First-principles data

NiSi [Pmmn] | r2SCAN meta-GGA | minimum directional plasma frequency 4.79 eV | largest principal plasma frequency 5.40 eV | plasma frequency ωp along a 4.92 eV | unscreened plasma frequency along b 4.79 eV | c-axis plasma frequency 5.40 eV | √⟨v_F²⟩ 6.60 10⁵ m/s
In1 W31 [Fm3̄m] | r2SCAN meta-GGA | magnetic moment per atom 0.00 μB/atom
Co14 Ni1(210) surface [P4₂/mnm] | r2SCAN meta-GGA | γ_surf 2.51 J m⁻²
B2 Lu1 Os1(201) surface [Pnma] | r2SCAN meta-GGA | E_vac − EF 3.81 eV